First-principles data

| Compound | Theory | Result |
|---|---|---|
| cubic SrTiO3(100)/tetragonal ZnSnP2(110) heterointerface, fit 4 | r2SCAN+rVV10 with HSE06 band edges | VBM of SrTiO3 relative to ZnSnP2 -1.09 eV; CBM of SrTiO3 relative to ZnSnP2 0.529 eV |
| hexagonal BN(0001) on rhombohedral NaLuS2(0001) | r2SCAN+rVV10 | interfacial work of separation 0.297 J m⁻²; minimum interfacial distance 2.59 Å; interfacial dipole 0.122 eV |